Calculated properties

Task: estimate the DFT (r2SCAN) result for ZnHfO3 (R-3c) (remark: no self-trapped carrier was found).
Answer: electron self-trapping energy 0.00 eV and E_ST (electron localised on a metal or metalloid) 0.00 eV

Task: estimate the DFT (r2SCAN) result for Mg4ZnO5 (C2/m) (remark: no self-trapped carrier was found).
Answer: electron self-trapping energy 0.00 eV

Task: estimate the DFT (r2SCAN) result for K2NiF4-type Ba2SnO4 (remark: no self-trapped carrier was found).
Answer: electron self-trapping energy 0.00 eV

Task: estimate the DFT (r2SCAN) result for α-NaVO3 (C2/c).
Answer: electron self-trapping energy 0.70 eV and electron polaron level below the CBM 1.62 eV

Task: estimate the DFT (r2SCAN) result for BiGaO3 (Pcca) (remark: no self-trapped carrier was found).
Answer: electron self-trapping energy 0.00 eV

Task: estimate the DFT (r2SCAN) result for Ba2Sc2O5 (Ima2).
Answer: electron self-trapping energy 0.45 eV, electron polaron level below the CBM 1.45 eV and E_CBM − E_level for an electron self-trapped on barium 0.00 eV

Q: What does r2SCAN+rVV10 give for scheelite-type BaMoO4 (I41/a)?
A: The electron self-trapping energy is 0.83 eV and the electron polaron level below the CBM is 1.86 eV.

Q: What does DFT (r2SCAN) give for Ag2TiTeO6 (R3) (remark: no self-trapped carrier was found)?
A: The electron self-trapping energy is 0.00 eV and the E_ST (electron localised on a metal or metalloid) is 0.00 eV.

Q: What does DFT (r2SCAN) give for Pb4Zr3TiO12 (P1)?
A: The electron self-trapping energy is 0.57 eV, the electron polaron level below the CBM is 1.41 eV and the E_ST (electron localised on a metal or metalloid) is 0.57 eV.

Q: What does r2SCAN+rVV10 give for K6CdBr8 (Fm-3m)?
A: The electron self-trapping energy is 0.69 eV and the electron polaron level below the CBM is 2.16 eV.

Task: estimate the DFT (r2SCAN) result for Bi2Mg4O9 (P-3c1) (remark: no self-trapped carrier was found).
Answer: electron self-trapping energy 0.00 eV and E_ST (electron localised on a metal or metalloid) 0.00 eV

Task: estimate the DFT (r2SCAN) result for orthorhombic perovskite SrZrO3 (Pnma) (remark: no self-trapped carrier was found).
Answer: electron self-trapping energy 0.00 eV

Task: estimate the DFT (r2SCAN) result for orthorhombic CaTiO3 (Pnma) (remark: no self-trapped carrier was found).
Answer: electron self-trapping energy 0.00 eV and E_ST (electron localised on a metal or metalloid) 0.00 eV

Q: What does DFT (r2SCAN) give for monoclinic celsian BaAl2Si2O8?
A: The electron self-trapping energy is 0.21 eV and the electron polaron level below the CBM is 1.36 eV.

Q: What does DFT (r2SCAN) give for SrPb2Cl6 (Pnma)?
A: The electron self-trapping energy is 0.88 eV, the electron polaron level below the CBM is 2.55 eV and the E_ST (electron localised on a metal or metalloid) is 0.88 eV.

Q: What does DFT (r2SCAN) give for BaTa6O16 (Amm2) (remark: no self-trapped carrier was found)?
A: The electron self-trapping energy is 0.00 eV.